At the ωB97M-V//ωB97X-D3(BJ) level, the gas-phase reaction between Sn(CH<sub>3</sub>)<sub>4</sub> and GeH<sub>2</sub> yielding the insertion product Sn(GeH<sub>2</sub>CH<sub>3</sub>)(CH<sub>3</sub>)<sub>3</sub> shows a reaction enthalpy at 298 K of -193.3 kJ/mol, a Gibbs energy of reaction at 100 °C and 1 bar of -141.3 kJ/mol, a Gibbs energy of reaction at 200 °C and 1 bar of -126.8 kJ/mol, a Gibbs energy of reaction at 300 °C and 1 bar of -112.2 kJ/mol and a Gibbs energy of reaction at 400 °C and 1 bar of -97.7 kJ/mol.
According to DFT-HSE06, H interstitial in amorphous In-Ga-O (In:Ga = 1:2) (averaged over 8 sites with In1Ga1 surroundings) (remark: a learned potential made the glass; probably too shallow; leaves out levels buried in the valence band) has a filled Kohn-Sham level of H relative to the conduction band minimum (charge -1) of -2.39 eV.
According to rev-vdW-DF2, the band of the antisymmetric C-H stretch of CH2 bonded to O and Ru (one mode per cell) at the reacting site after the step OMe* → H2C=O* + H* (earlier: OMe is adsorbed alone) on bare Ru(0001) (1.0 nm² cell) (remark: not checked against measurements; the product may have lower forms) has an infrared intensity (per cell, field normal to the surface) of 0.0 km/mol.
According to HSE06 on r2SCAN geometries, a Ga atom (bonded to 4 O at 1.81 to 1.87 Å) in Ga<sub>2</sub>O<sub>3</sub> in the amorphous phase (quenched structure 8, no defects) (remark: such values missed their lab check; a learned potential made the glass) has a quadrupole coupling C_Q of ⁷¹Ga of 16.3 MHz.